Computed values

We ran r2SCAN+D3(BJ) on Hg_K in Rb2KAlF6 in Fm-3m, no. 225 (1/4 substitution) and found that its cell spin magnetic moment is 1 μB and its highest spin magnetic moment among all atomic sites is 0.502 μB.
When Cl substituting for O (next to 2 Ge and 1 Si) in SnGe2SiO8 in C2/m (12.5% Cl) is calculated with GGA-PBEsol (remark: doubtful), the cell spin magnetic moment is 0.092 μB and the highest spin magnetic moment among all atomic sites is 0.035 μB.
We ran GGA-PBEsol on Va_Sn (q = 0) in zinc metastannate in R32, no. 155 (40-atom supercell, referenced to the pure elements) and found that its formation enthalpy is 9.84 eV.
When Bi_Si in 3C-silicon carbide in F-43m, no. 216 (1/16 substitution) is calculated with GGA-PBE (remark: doubtful: it includes the strain energy of another functional's geometry), the substitutional energy is 5.95 eV.
We ran optB88-vdW on a (11-20)-oriented slab of CoPt (slab thickness ca. 8 Å, Miller indices {110} in the underlying cubic lattice, Ni substitution at the outermost Co positions) and found that its near-Fermi-level density of states (DOS, window half-width ≈ 0.2 eV) is 1.391 states/eV per atom, its spin polarisation of the electronic states near the Fermi level is -62.85 % and its highest spin magnetic moment among all atomic sites is 1.842 μB.
We ran GGA-PBEsol on hexagonal palladium silicide(10-10) (film thickness 11.2 Å) and found that its near-Fermi-level density of states (DOS, window half-width ≈ 0.2 eV) is 0.257 states/eV per atom.
When CuAl3(11-20) in R-3m, no. 166 (film thickness 8.5 Å) is calculated with DFT-LDA (remark: doubtful: it includes the strain energy of another functional's geometry), the surface energy is 1.15 J/m².
When Va_Te (q = 0) in a sheet of TiSTe (in-plane strain εxx = εyy = +3%, 36 atoms per cell) is calculated with HSE03 (remark: doubtful), the E_vac − E_CBM is 5.06 eV.
When As_P (site 1 of 2) in Ga2AlN2P in Cm, no. 8 (1/6 substitution) is calculated with PET-OMat-S (machine-learned potential), the substitutional energy is 0.75 eV.
When HfTiSi2(010) in P21/m, no. 11 (film thickness 3.7 Å) is calculated with r2SCAN meta-GGA, the near-Fermi-level density of states (DOS, window half-width ≈ 0.2 eV) is 0.587 states/eV per atom.
When Va_O (q = 0) in Ba2OI2 in Ibam, no. 72 (30-atom supercell, referenced to the pure elements) is calculated with PBE+D3 (remark: doubtful: it includes the strain energy of another functional's geometry), the formation enthalpy is 6.25 eV.
We ran PBE+D3(BJ) on NiClI in R3m and found that its highest spin magnetic moment among all atomic sites is 1.354 μB, its shear modulus (VRH average) is 14.86 GPa, its isotropic Young's modulus in the Voigt–Reuss–Hill (VRH) scheme is 37.74 GPa, its elastic modulus C11 is 79.55 GPa, its elastic modulus C12 is 23.55 GPa and its elastic modulus C13 is 9.80 GPa.
We ran HSE06 hybrid DFT on Ga3SbAs2(11-20) in P3m1, no. 156 (film thickness 8.4 Å) and found that its calculated min. direct gap is 1.604 eV.
When Sb substituting for Zr in HfZrO4 in P-4m2 (1 in 4) is calculated with PW91, the cell spin magnetic moment is 1 μB and the highest spin magnetic moment among all atomic sites is 0.218 μB.
When RhCo3 in P-6m2, no. 187 is calculated with revPBE, the near-Fermi-level density of states (DOS, window half-width ≈ 0.4 eV) is 1.084 states/eV per atom, the spin polarisation of the electronic states near the Fermi level is -38.34 % and the highest spin magnetic moment among all atomic sites is 1.860 μB.
When a (110)-oriented slab of PdZnAl (approximately 8 Å thick) is calculated with GGA-PBEsol, the cell parameter a is 4.147 angstrom, the lattice parameter b is 5.864 angstrom, the mean NN distance is 2.489 angstrom and the z_max − z_min of the atomic positions is 7.209 angstrom.